Computed values

compound & symmetry & case & theory & result \\
\hline
Pd$_2$Sb$_3$Te(0001) surface & P$\bar{3}$m1, trigonal & - & DFT-r2SCAN & hydrogen adsorption energy calculated with the r²SCAN functional 0.38 eV; oxygen adsorption energy calculated with the r²SCAN functional 1.25 eV; E$_{ads}$(H) − E$_{ads}$(O) (r2SCAN) -0.88 eV \\
Ni$_8$GaAs$_2$ & Immm, orthorhombic & - & DFT-PBEsol & volume 11.5 Å^3/atom \\
Li$_2$CaSiO$_4$(010) surface & Pmn2$_1$, orthorhombic & - & HSE06, as a correction to r²SCAN+rVV10 & HSE06 ionization potential 6.92 eV; electron affinity χ of the lowest-energy surface calculated with HSE06 0.01 eV \\
Nb$_5$GaSb$_2$(112) surface & I4/mcm, tetragonal & - & DFT-r2SCAN & electron work function 3.81 eV \\
Ag$_3$InGa$_2$Se$_6$(110) surface & I$\bar{4}$, tetragonal & - & DFT-r2SCAN & E$_{ad}$ (intact CH$_4$, r2SCAN) -0.12 eV \\
Au$_2$SnO$_3$ & P2$_1$2$_1$2$_1$, orthorhombic & - & evGW0 from r²SCAN & minimum vertical QP gap in eigenvalue-only self-consistent GW with fixed W (evGW0) 1.77 eV \\
double perovskite Ba$_2$LuNbO$_6$ & - & - & DFT-r2SCAN & volume 14.7 Å^3/atom \\
CaRhAs$_2$ & Cmcm, orthorhombic & - & DFT-r2SCAN & incompressibility 91 GPa \\
V$_2$TcOs & Fm$\bar{3}$m, cubic & - & DFT-r2SCAN & volume 13.6 Å^3/atom \\
ZrCoZn(011) surface & Imma, orthorhombic & slab: large & DFT-r2SCAN & hydrogen adsorption energy calculated with the r²SCAN functional -0.96 eV \\
NiTa2O6 & P-1 & - & r²SCAN+U & crystal density 7.67 g/cm^3; energy above the convex hull of competing phases 120 meV per atom \\
YIn$_7$Si$_8$O$_{28}$ & C2, monoclinic & - & r²SCANh & enthalpy of formation -2.66 eV/atom \\
Na$_2$Ni$_3$O$_5$ & P$\bar{1}$, triclinic & - & r²SCAN+U+rVV10 & crystal density 5.18 g/cm^3; energy above the convex hull of competing phases 41 meV per atom \\
Sr$_2$Au$_3$Si & Cm, monoclinic & - & DFT-r2SCAN & enthalpy of formation -0.72 eV/atom \\
Nb$_5$Ga$_4$(10$\bar{1}$2) surface & P6$_3$/mcm, hexagonal & - & DFT (LDA) & E$_{surf}$ 2.43 J m⁻² \\
ScAs$_5$ & P2$_1$/m, monoclinic & - & DFT-HSE06 & computed smallest valence-to-conduction band separation at the same k-point 0.70 eV; computed band gap with SOC 0.34 eV \\